Computed values

compound  space group  case  functional  result
Hf4Al3  P6/mmm  under +3% of biaxial strain in the (0001) plane  GGA-PBEsol  electronic density of states near the Fermi level (within about 0.4 eV) 0.514 states/eV per atom
monoclinic Al$_5$Zn  #10  -  HSE06 hybrid DFT  electronic density of states near the Fermi level (within about 0.4 eV) 0.309 states/eV per atom
orthorhombic Al$_4$Pt$_2$TaTi  #25  neutral vacant platinum site (next to 6 Al, 2 Pt, 2 Ta and 2 Ti), periodic cell with 32 atoms  HSE06 hybrid DFT  electronic density of states near the Fermi level (within about 0.4 eV) 0.470 states/eV per atom
PtPd4Au4  I4/mmm  -  GGA-PBEsol  electronic density of states near the Fermi level (within about 0.4 eV) 0.945 states/eV per atom
tetragonal Ru$_2$YbSi$_2$  #139  neutral vacant ytterbium site, periodic cell with 25 atoms  optB86b-vdW  electronic density of states near the Fermi level (within about 0.4 eV) 0.471 states/eV per atom
orthorhombic Au$_4$Y$_3$Si$_4$  #71  -  v2-sregTM  electronic density of states near the Fermi level (within about 0.4 eV) 0.367 states/eV per atom
tetragonal Li$_{16}$AuCu$_3$  #87  -  GGA-PBEsol  electronic density of states near the Fermi level (within about 0.4 eV) 0.377 states/eV per atom; alloy formation enthalpy from the I4/m parent compounds AuLi$_4$ and CuLi$_4$ 0.299 meV atom⁻¹
hexagonal Ru$_3$Sc$_3$Ge$_2$Si  #189  neutral interstitial hydrogen, periodic cell with 27 atoms  r2SCAN meta-GGA  electronic density of states near the Fermi level (within about 0.4 eV) 0.305 states/eV per atom